We ran r2SCAN on YAuO3 [#11] (calculated at 600 K) and found that its lattice thermal conductivity along the a axis is 4.7 W/(m K), its lattice thermal conductivity along [010] is 9.2 W/(m K) and its lattice thermal conductivity κl in the c direction is 7.1 W/(m K).

We ran r2SCAN on the P(2p) photoemission peak of NiP [#36] (reference: CoP, in space group 62) and found that its XPS binding energy referenced to EF is 129.18 eV, its chemical shift of the core level is -0.32 eV, its initial-state component of the XPS chemical shift is -0.20 eV and its final-state contribution to the core-level shift is -0.11 eV.